Calculated properties

Calculations on V2PdCu (P4/mmm, #123) with hybrid DFT (HSE06) yield a frequency of the lowest Γ-point optical mode (negative values denote imaginary frequencies) of 128.8 cm⁻¹. Calculations on CaZrPI (R3m, #160) with MACE-MPA-0 (machine-learned potential) yield a frequency of the lowest Γ-point optical mode (negative values denote imaginary frequencies) of 73.07 cm⁻¹. With DFT (PBEsol), we obtain for Ru4O5 (Cmcm, #63) a frequency of the lowest Γ-point optical mode (negative values denote imaginary frequencies) of -162.4 cm⁻¹. Calculations on LiLu2NbO6 (P2_1/c, #14) with DFT (PBEsol) yield a frequency of the lowest Γ-point optical mode (negative values denote imaginary frequencies) of 56.30 cm⁻¹, a ⟨ε∞⟩ of 4.782 and a n∞ (orientational average) of 2.187. With DFT (PBEsol), we obtain for Zr2CoRuSi2 (C2/m) a frequency of the lowest Γ-point optical mode (negative values denote imaginary frequencies) of 152.4 cm⁻¹. Calculations on Ni5Ge (C2/m, #12) with MACE-MPA-0 (machine-learned potential) yield a frequency of the lowest Γ-point optical mode (negative values denote imaginary frequencies) of 79.37 cm⁻¹. With SevenNet-0+D3(BJ) (machine-learned potential), we obtain for Mg2Zn3Se5 (Imm2, #44) a frequency of the lowest Γ-point optical mode (negative values denote imaginary frequencies) of 48.31 cm⁻¹. With PET-OMAD-S (machine-learned potential), we obtain for In3AlP3Bi (Pm, #6) a frequency of the lowest Γ-point optical mode (negative values denote imaginary frequencies) of 24.86 cm⁻¹. Calculations on C12H4Br4O2 (P2_1/c, #14) (at 4 GPa) with r²SCAN+D3(BJ) yield a frequency of the lowest Γ-point optical mode (negative values denote imaginary frequencies) of 47.61 cm⁻¹. With PET-OMat-S (machine-learned potential), we obtain for La2Pt4Al3Si (P-4m2, #115) a frequency of the lowest Γ-point optical mode (negative values denote imaginary frequencies) of 58.67 cm⁻¹. Calculations on wurtzite indium nitride (P6_3mc, #186) (+2.25% biaxial strain in the (0001) plane) with WC yield a frequency of the lowest Γ-point optical mode (negative values denote imaginary frequencies) of 87.97 cm⁻¹. With SevenNet-l3i5 (machine-learned potential), we obtain for MnW3Co8 (P-4m2, #115) a frequency of the lowest Γ-point optical mode (negative values denote imaginary frequencies) of -69.86 cm⁻¹. With rVV10, we obtain for C12H16Cl4N2O6Pt (P-1, #2) (at 2 GPa) a frequency of the lowest Γ-point optical mode (negative values denote imaginary frequencies) of 51.12 cm⁻¹. Calculations on WCoPt6 (Fmmm, #69) with EAM (force field) yield a frequency of the lowest Γ-point optical mode (negative values denote imaginary frequencies) of 50.08 cm⁻¹. With Stillinger-Weber (force field), we obtain for Hg5CdS3Se3 (P3m1, #156) a frequency of the lowest Γ-point optical mode (negative values denote imaginary frequencies) of 25.18 cm⁻¹. Calculations on Mn2O3 (R-3) with DFT (r2SCAN) yield a frequency of the lowest Γ-point optical mode (negative values denote imaginary frequencies) of -77.32 cm⁻¹.